Simulation summary

ωB97M-V/SMD//B3LYP-D4 with no outer waters predicts that the reaction of [VO(H$_{2}$O)$_{5}$]²⁺ with C$_{2}$H$_{4}$NO$_{2}$⁻ in water to give [VO(C$_{2}$H$_{4}$NO$_{2}$)(H$_{2}$O)$_{3}$]⁺ and 2 H$_{2}$O (ligand, in any protonation state: glycinate) (remark: this method missed its lab check; the method's mean absolute error on like measurements is 9.3 log units) has a log10 of the complex formation constant at 25 °C of 19.5 and a standard reaction Gibbs energy at 25 °C of -111.2 kJ/mol.

r²SCAN predicts that a H–S defect pair (H$_\text{i}$–S$_\text{C}$) in 4H-carborundum [No. 186] (at the k site of C, total magnetic moment 0 μ_B for q = +3 and 1 μ_B for q = +2) (remark: a lower electronic state was found; it has rearranged away from the named sites; one charge is never the lowest (negative U); the pair isn't bound at some charges; one vibration describes it poorly; from an extrapolated curve; such barriers missed their lab check, and real ones can be far lower) has a classical barrier for electron capture at charge state +3 (configuration-coordinate diagram) of 0.07 eV, a Marcus electron-capture barrier, q = +3 of 0.00 eV and a Marcus activation energy for hole capture by the defect in charge state +2 of 0.06 eV.

HSE06 ΔSCF on r2SCAN+rVV10 geometries gives a surface Zn atom (bonded to 3 O, and to O of the adsorbate; 1.3 Å below the adsorbate-free surface's top heavy atom; one of 2 alike) beside the adsorbed product of the step OH* + tBuOH → OtBu* + H2O on hydroxylated wurtzite ZnO(0001) (5.6 bridging OH/nm²) (adsorbed at a surface density of 0.92 × 10¹⁴ per cm²) (remark: the slab has an unscreened polarization field; the slab's own field lowers the top's lines by roughly 0.2 eV against the substrate's; its calibration, in a metal, may not carry over; the product may have lower forms) a BE(Zn 2p3/2) relative to E$_{vac}$ of the surface prior to adsorption (single-line experimental calibration) of 1024.37 eV.

r2SCAN on r2SCAN+rVV10 geometries predicts that a C atom (in C2H5Ga; bonded to 3 H and C) of reacted GaEt3 (split into C2H5Ga (on Pd) and 2 × C2H5 (on Pd)) on pristine Pd(111) (adsorbed at a surface density of 0.95 × 10¹⁴ per cm²) (remark: other products may be lower; a charge-transfer final state, so the main line may lie higher) has a C Bader charge (core-hole state, incl. hole charge) of -1.11 e and a number of electrons gained by the adsorbate on core-hole formation from Bader analysis, which overestimates the charge transfer of 0.66.